Q: What does hybrid DFT (HSE06) give for LaSmTa2O8 (C2) (remark: 4f levels left out)?
A: The calculated direct gap Eg^dir is 5.87 eV and the calculated Eg (with SOC) is 5.66 eV.